First-principles data

PbHfO3 (space group Pnma), (001) surface, 8.7 Å film; MACE-MPA-0 (machine-learned potential) (remark: doubtful); E_surf: 1.00 J/m2